Calculated properties

According to r2SCAN+rVV10, GeSSe in Pmm2 (600 K) has a lattice component of thermal conductivity (κ<sub>l</sub>) of 7.8 W/mK, an isotopically pure lattice thermal conductivity of 7.9 W/mK, a lattice contribution to the thermal conductivity with 100 nm grains of 6.1 W/mK, a thermal diffusivity due to phonons of 4.7 mm²/s, a C<sub>V</sub> per unit volume of 1.66 MJ/(m³ K) and an anharmonic linewidth/frequency (heat-capacity-weighted, %) of 2.2.
At the HSE06 level, CaLu2S4 in Pnma shows an optical dielectric constant of 5.39, a refractive index of 2.32, an optical birefringence of 0.103, a reflectivity below the band gap of 0.158 and an electronic dipole polarizability of 22.4 Å³ per formula unit.
At the r2SCAN level, BaN<sub>8</sub>Si<sub>6</sub> in Imm2 shows an rms displacement of N along the a axis at 298 K of 0.066 Å, a b-axis RMS displacement of N at 298 K of 0.070 Å and an rms thermal displacement of N atoms parallel to c at 298 K of 0.064 Å.
At the r2SCAN level, Cr<sub>8</sub>Cu<sub>3</sub>Se<sub>16</sub>Zn in R3m shows a vibrational Helmholtz energy A<sub>vib</sub> at 50 K of 31 meV/atom, a vibrational Helmholtz energy A<sub>vib</sub> at 100 K of 28 meV/atom, a vibrational Helmholtz energy A<sub>vib</sub> at 200 K of 10 meV/atom, a vibrational Helmholtz energy A<sub>vib</sub> at 298 K of -19 meV/atom, a vibrational Helmholtz energy A<sub>vib</sub> at 600 K of -150 meV/atom and a vibrational Helmholtz energy A<sub>vib</sub> at 1000 K of -384 meV/atom.
At the r2SCAN level, BaHfO<sub>9</sub>Si<sub>3</sub> in P-6c2 shows an optical dielectric constant of 2.82, an ionic part of the relative permittivity of 5.81, a refractive index of 1.68, an optical birefringence of 0.003, a reflectivity below the band gap of 0.064 and an electronic dipole polarizability of 17.9 Å³ per formula unit.
According to r2SCAN + spin-orbit coupling, holes in MgZnSe2 in R3m has a thermoelectric power at 900 K and a carrier density of 1e+18 cm⁻³ of 713 μV/K, a thermoelectric power at 900 K and a carrier density of 1e+19 cm⁻³ of 515 μV/K, a thermoelectric power at 900 K and a carrier density of 1e+20 cm⁻³ of 321 μV/K and a thermoelectric power at 900 K and a carrier density of 1e+21 cm⁻³ of 153 μV/K.
According to r2SCAN + spin-orbit coupling, p-type carriers in LiMoO<sub>4</sub>Rb in Cc (remark: The holes are so heavy that they may hop rather than move in bands, which the calculation assumes) has a thermoelectric power at 900 K and a carrier density of 1e+18 cm⁻³ of 878 μV/K, a thermoelectric power at 900 K and a carrier density of 1e+19 cm⁻³ of 680 μV/K, a thermoelectric power at 900 K and a carrier density of 1e+20 cm⁻³ of 482 μV/K and a thermoelectric power at 900 K and a carrier density of 1e+21 cm⁻³ of 284 μV/K.
At the r2SCAN level, M-type LuO<sub>4</sub>Ta in C2/c shows a vibrational frequency with the highest IR intensity of 547 cm⁻¹, an intensity of the strongest IR band of 1263 km/mol, a total intensity of the IR-active modes of 5756 km/mol and an ω<sub>LO</sub>,max of 832 cm⁻¹.
According to r2SCAN + spin-orbit coupling, Ba2ZnBiSb in Cmc21 (remark: The undoped crystal's own electrons and holes change the coefficient by 10 μV/K or more up to 10¹⁸ per cm³ at 300 K, up to 10¹⁹ at 600 K and up to 10¹⁹ at 900 K, and the second set's often at heavier doping and lower temperature too. Those values, of which some even have their sign reversed, hang on the gap, and on giving electrons and holes the same relaxation time. r2SCAN usually makes a gap too narrow. HSE06 gives these bands a gap of 0.25 eV) has a relaxation-time-normalized electrical conductivity of the undoped crystal parallel to the c axis at 300 K of 0.033 ×10¹⁸ per Ω m s, a relaxation-time-normalized electrical conductivity of the undoped crystal parallel to the c axis at 600 K of 0.33 ×10¹⁸ per Ω m s and a relaxation-time-normalized electrical conductivity of the undoped crystal parallel to the c axis at 900 K of 0.94 ×10¹⁸ per Ω m s.
According to r2SCAN+rVV10 and r2SCAN, C8H10K4O13 in C2 has a vibrational frequency with the highest IR intensity of 3463 cm⁻¹, an intensity of the strongest IR band of 2306 km/mol, a total intensity of the IR-active modes of 18695 km/mol and an ω<sub>LO</sub>,max of 3485 cm⁻¹.
According to r2SCAN+U, gillespite II (BaFeO<sub>10</sub>Si<sub>4</sub>) has an avg. on-site spring constant k of Ba of 88 N/m, an avg. on-site spring constant k of Fe of 199 N/m, an avg. on-site spring constant k of Si of 770 N/m and an avg. on-site spring constant k of O of 359 N/m.
According to HSE06 + spin-orbit coupling, p-type carriers in F<sub>3</sub>Ir in R-3c has a thermoelectric power at 900 K and a carrier density of 1e+18 cm⁻³ of 839 μV/K, a thermoelectric power at 900 K and a carrier density of 1e+19 cm⁻³ of 641 μV/K, a thermoelectric power at 900 K and a carrier density of 1e+20 cm⁻³ of 443 μV/K and a thermoelectric power at 900 K and a carrier density of 1e+21 cm⁻³ of 246 μV/K.